{"formula": "α-AlF3(01-12) with one extra AlF3 formula unit", "case": "reaction Al* + 3 F* + 2 HI(g) → AlFI2(g) + 2 HF(g) at the added Al atom (originally bonded to 5 F), 1.92 nm² cell", "xc": "ωB97M-V//r²SCAN+rVV10", "remark": "r2SCAN+rVV10 missed its lab check on which materials etch", "overall reaction energy, normalized per atom removed [eV]": 3.97}